Task: estimate the r²SCAN result for yttrium at the hafnium position paired with sulfur at the oxygen position in monoclinic HfO2 (P21/c) (in its lowest form at each charge) (remark: not checked against measurements).
Answer: lowest eigenvalue of the elastic dipole tensor in charge state +3, with the Fermi level at the VBM (positive for lattice expansion) 16.5 eV, intermediate principal component of the defect elastic dipole in charge state +3, Fermi energy at the valence-band maximum, positive for a defect that expands the host 21.6 eV and most positive principal value of the elastic dipole tensor for charge state +3, Fermi level pinned at the VBM (positive for an expansive defect) 31.2 eV